[transition-state theory on ωB97M-V//r2SCAN+rVV10] a-SiO2 with a surface OH coverage of 4.1 per nm², reaction O-H* + HfCl4 → O-HfCl3* + HCl at a full inhibitor layer of (dimethylamino)dimethyl(octyl)silane (bound by SiMe2(nOct)(NMe2) + H* → SiC10H23* + C2H7N; 2.8 per nm²), 1.45 nm² cell, gas at 10 Pa (remark: not checked against measurements; one patch of a glass that a learned potential made; the slab has a lower form; with estimated vibrations): log10(r_net / s⁻¹) per site at 150 °C, competing reactions neglected = -14.5, log10(r_net / s⁻¹) per site at 250 °C, competing reactions neglected = -11.9, log10(r_net / s⁻¹) per site at 350 °C, competing reactions neglected = -10.1